DFT results

Compound	Case	Functional	Remark	Result
amorphous Ga2O3	Ga atom (bonded to 4 O; 3.53 Å from the defect) at an O vacancy (charge +2; the missing O was bonded to 3 Ga; nearest metals Ga at 1.6 Å, Ga at 2.1 Å, Ga at 2.2 Å, Ga at 3.1 Å and Ga at 3.3 Å)	LAK on r²SCAN geometries	such values missed their lab check; a learned potential made the glass; includes a lasting rearrangement of the glass	NQCC C_Q for Ga-71 -7.8 MHz
non-crystalline In–Ga–Zn oxide with [In]:[Ga]:[Zn] = 3:2:1	Ga atom (neighbours O at 1.84, 1.90, 1.93 and 1.95 Å; H at 1.69 Å; nearest metal Zn at 2.93 Å; 1.69 Å from the defect) at an O vacancy with one H 6.8 Å away (charge +1; as H on metal; the missing O was bonded to 2 In, 1 Ga and 1 Zn; the metals nearest to the vacant site are Zn at 1.9 Å, In at 1.9 Å, Ga at 2.3 Å, In at 2.5 Å and In at 3.4 Å)	r2SCAN meta-GGA	such values missed their lab check; a learned potential made the glass; includes a lasting rearrangement of the glass	NQCC C_Q for Ga-71 -12.3 MHz; ηQ 0.69
amorphous Ga-Zn oxide (Ga:Zn = 2:1)	Ga atom (bonded to 4 O at 1.80 to 1.90 Å) (the lower in coupling of 2 such), defect-free, quenched sample 6	r2SCAN meta-GGA	such values missed their lab check; a learned potential made the glass	NQCC C_Q for Ga-71 -23.6 MHz; ηQ 0.57
amorphous In-Ga oxide (In:Ga = 2:1)	Ga atom (bonded to 4 O; 3.03 Å from the defect) at interstitial H (charge -1; as a hydroxyl; nearest metals Ga at 2.3 Å, Ga at 2.4 Å, In at 2.6 Å, In at 2.8 Å and Ga at 3.0 Å)	r2SCAN meta-GGA	such values missed their lab check; a learned potential made the glass; it may ionize in a larger cell; metals trap two of the electrons, and in HSE06 such forms are almost never as stable as charge +1; includes a lasting rearrangement of the glass	NQCC C_Q for Ga-71 23.3 MHz; ηQ 0.74
amorphous In-Ga-O with In:Ga = 1:5	Ga atom (bonded to 5 O at 1.88 to 2.01 Å), sample 5, generated by quenching, no defect introduced	r2SCAN meta-GGA	such values missed their lab check; a learned potential made the glass	NQCC C_Q for Ga-71 12.8 MHz; ηQ 0.45
amorphous Ga-Zn-O with Ga:Zn = 5:1	Ga atom (bonded to 5 O; 3.66 Å from the defect) at an O vacancy holding two H (charge +2; as one H on metal and a hydroxyl; the missing O was bonded to 3 Ga; nearest metals Ga at 1.8 Å, Ga at 2.0 Å, Ga at 2.2 Å, Ga at 3.1 Å and Zn at 3.6 Å)	r2SCAN meta-GGA	such values missed their lab check; a learned potential made the glass	NQCC C_Q for Ga-71 -18.6 MHz; ηQ 0.56
amorphous Ga-Zn oxide (Ga:Zn = 1:1)	Ga atom (bonded to 4 O; 3.24 Å from the defect) at an O vacancy holding two H (charge 0; as two H on metals; the missing O was bonded to 2 Ga and 1 Zn; nearest metals Ga at 1.8 Å, Ga at 2.1 Å, Zn at 2.1 Å, Ga at 3.5 Å and Zn at 3.7 Å)	LAK on r²SCAN geometries	such values missed their lab check; a learned potential made the glass	NQCC C_Q for Ga-71 -15.4 MHz
non-crystalline In–Ga–Zn oxide with [In]:[Ga]:[Zn] = 2:3:1	Ga atom (bonded to 4 O; 2.74 Å from the defect) at an O vacancy (charge +2; the missing O was bonded to 4 In; nearest metals In at 2.2 Å, In at 2.4 Å, In at 2.6 Å, Ga at 2.7 Å and In at 2.8 Å)	LAK on r²SCAN geometries	such values missed their lab check; a learned potential made the glass	NQCC C_Q for Ga-71 18.7 MHz